elementary step Al(C2H5)3Cl* + * → Al(C2H5)3* + Cl* on Ni2Al3(10-11) with Al termination; rev-vdW-DF2 (remark: this method missed its lab check; no saddle, and the path may rise further; a reactant or product has no intact minimum); Ea along the proposed path (from the adsorbed reactant) 0.53 eV
clean Mo(110) surface, C atom (bonded to 3 H and N; one of 8 alike) of intact adsorbed Hf(NMe2)4, θ = 0.89 nm⁻²; PBEsol ΔSCF on r2SCAN+rVV10 geometries (remark: not checked against measurements; the hole is probably overscreened in this small cell; a charge-transfer final state, so the main line may lie higher); core-level C 1s binding-energy shift (relative to C bonded to 3 H and N in gaseous Hf(NMe2)4, a mean over 8 such atoms, after adding the adsorbate-free surface's work function) 0.28 eV
a-GaZnO (Ga:Zn = 1:1), O atom (bonded to 1 Ga and 2 Zn; to 1 Ga and 3 Zn without the defect; 3.24 Å from the defect) at an O vacancy (charge +2; the missing O was bonded to 2 Ga and 1 Zn; nearest metals Zn at 2.5 Å, Ga at 2.9 Å, Ga at 2.9 Å, Zn at 2.9 Å and Ga at 3.1 Å); r²SCAN (remark: such values missed their lab check; a learned potential made the glass; includes a lasting rearrangement of the glass); nuclear quadrupole coupling constant C_Q of ¹⁷O 4.63 MHz; quadrupole asymmetry parameter η 0.64
a-InZnO (In:Zn = 1:3), Zn atom (bonded to 5 O at 1.94 to 2.43 Å), pristine structure from quench run 7; HSE06 on r2SCAN geometries (remark: such values missed their lab check; a learned potential made the glass); ⁶⁷Zn NQCC (C_Q) 27.4 MHz
ZrB2 (P6/mmm, hexagonal), La diffusing by the vacancy mechanism, substitutional on the Zr site, paired with V_Zr; PBEsol on r2SCAN geometries (remark: the same calculation in r2SCAN missed its lab check; may not be converged with the cell's size); diffusion activation energy at constant vacancy concentration 5.93 eV
zinc-blende InP (F-43m, cubic), defect pair of Cd on the In site and Sn on the In site, lowest formation energy configuration for each q; HSE06; minimum principal component of the elastic dipole tensor for q = 0 (positive = expansive) -0.1 eV; intermediate principal elastic dipole component, charge 0 (sign convention: positive = expansive) 0.0 eV; largest principal value of the elastic dipole tensor in charge state 0 (positive for lattice expansion) 0.0 eV
a-In–Ga–Zn–O with cation ratio In:Ga:Zn = 1:1:2, O atom (bonded to 1 In and 2 Zn; 1.73 Å from the defect) at interstitial H (charge +1; as a hydroxyl; nearest metals Zn at 2.5 Å, Zn at 2.5 Å, In at 2.7 Å, In at 2.7 Å and In at 2.7 Å); r²SCAN (remark: not checked against measurements; a learned potential made the glass; includes a lasting rearrangement of the glass; without the cell's charged background, about 0.2 eV higher per unit of positive charge; with the core hole its sign may differ); initial-state O 1s binding energy relative to the average for oxygen in the defect-free film -0.10 eV; initial-state ΔBE(O 1s) vs. the same atom without the defect 0.55 eV
dissociation of adsorbed CH3CH2OH into adsorbed CH3CH2O and H on PF3-precovered Ru(0001) (2.9 PF3 per nm²), cell cross-section 1.02 nm^2; rev-vdW-DF2 (remark: this method missed its lab check on clean surfaces' barriers; any barrier to entering the layer is left out); transition-state energy referenced to the vapour-phase reactant -0.20 eV
Sb2Te3, recoiling Te atom, tetradymite structure, bonded to 3 Sb, 140-atom cell at 0 K, at r2SCAN+rVV10's lattice, kicked along [0.93 -1 0.07 -0.01], 36° from pointing at a bonded neighbour, on a line that passes 1.8 Å from the Sb atom 2.4 Å ahead, one trajectory after a recoil of 8.29 eV; r2SCAN molecular dynamics; excess potential energy over the defect-free crystal at t = 81.26 fs 4.10 eV; excess potential energy over the defect-free crystal at t = 118.36 fs 5.25 eV; excess potential energy over the defect-free crystal at t = 177.77 fs 6.47 eV; excess potential energy over the defect-free crystal at t = 267.77 fs 5.81 eV; excess potential energy over the defect-free crystal at t = 395.27 fs 5.14 eV; excess potential energy over the defect-free crystal at t = 590.27 fs 5.32 eV
Rh(EtCp)(cod) adsorbed on Rh(100), cod: 1,5-cyclooctadiene; rev-vdW-DF2 (remark: an adsorbed state has a lower form, perhaps behind a barrier); ΔZPE of adsorption -0.12 eV; Bader charge on the adsorbate (net) 0.12 e; adsorption-induced work function change at a coverage of one adsorbate per 1.82 nm² -1.36 eV; highest harmonic vibrational frequency of the adsorbate 3074 cm-1
gaseous ZrCl2Br, name: bromodichlorozirconium; binary-encounter-Bethe (BEB) theory on G0W0 levels//ωB97X-D3(BJ) (remark: not checked against measurements); electron collisional ionisation rate coefficient in a Maxwellian plasma with kT_e = 2 eV 5e-16 m³/s; electron collisional ionisation rate coefficient in a Maxwellian plasma with kT_e = 3 eV 3.9e-15 m³/s; electron collisional ionisation rate coefficient in a Maxwellian plasma with kT_e = 5 eV 2.5e-14 m³/s; electron collisional ionisation rate coefficient in a Maxwellian plasma with kT_e = 10 eV 1.2e-13 m³/s
W(s) formation from W(CH3)6(g) and 6 H2O(g) with 6 CO(g) and 15 H2(g) as by-products; optB88-vdW//rev-vdW-DF2 (remark: this method missed its lab check, putting depositions too far uphill); ZPE-uncorrected reaction energy (electronic energies only) 8.79 eV; Gibbs free energy of reaction at 200 °C and 1 bar partial pressure of each gas -2.41 eV; Gibbs free energy of reaction at 300 °C and 1 bar partial pressure of each gas -4.13 eV; Gibbs free energy of reaction at 400 °C and 1 bar partial pressure of each gas -5.89 eV
a-In–Ga–Zn–O with cation ratio In:Ga:Zn = 5:1:6, Zn atom (bonded to 4 O; 2.62 Å from the defect) at an O vacancy with one H 3.3 Å away (charge -1; as H on metal; the missing O was bonded to 2 In and 2 Zn; the metals nearest to the vacant site are In at 1.6 Å, Zn at 1.8 Å, Zn at 2.0 Å, Zn at 2.3 Å and Zn at 3.6 Å); r²SCAN (remark: not checked against measurements; a learned potential made the glass; it may ionize in a larger cell; metals trap two of the electrons, and in HSE06 such forms are almost never as stable as charge +1; without the cell's charged background, about 0.2 eV higher per unit of positive charge; with the core hole its sign may differ); initial-state Zn 1s binding energy relative to the average for zinc in the defect-free film -0.16 eV; initial-state ΔBE(Zn 1s) vs. the same atom without the defect -0.13 eV
a-In–Ga–Zn–O with cation ratio In:Ga:Zn = 2:1:3, Zn atom (bonded to 4 O; 3.72 Å from the defect) at an O vacancy holding two H (charge +2; as one H on metal and a hydroxyl; the missing O was bonded to 2 In and 2 Zn; nearest metals In at 2.1 Å, In at 2.2 Å, Zn at 2.6 Å, Zn at 3.1 Å and Zn at 3.2 Å); r²SCAN (remark: not checked against measurements; a learned potential made the glass; without the cell's charged background, about 0.2 eV higher per unit of positive charge; with the core hole its sign may differ); initial-state Zn 1s binding energy relative to the average for zinc in the defect-free film 0.23 eV; initial-state ΔBE(Zn 1s) vs. the same atom without the defect 0.31 eV
amorphous InGaZnO4, O vacancy (charge +1; the missing O was bonded to 2 In, 1 Ga and 1 Zn; nearest metals Zn at 2.2 Å, In at 2.2 Å, In at 2.4 Å, Ga at 2.8 Å and Zn at 3.2 Å); HSE06 (remark: not checked against measurements; a learned potential made the glass; it may ionize in a larger cell); excess energy over the mean of the next higher and next lower charge states (positive means never the ground state) 1.41 eV
single O atom on free-standing graphene with a six-atom, one-ring hole whose 6 edge atoms are each terminated by one F, at its landing site; r2SCAN+rVV10; vertical distance from the central plane of the sheet 1.30 Å; Bader charge on O -0.86 e; magnetic moment of O inside the projector-augmented-wave sphere 0.00 μ_B; minimum guest-to-sheet oxygen–carbon distance r_min 1.40 Å; maximum atomic displacement in the sheet 0.56 Å; magnetic moment from the integrated net spin density 0.00 μ_B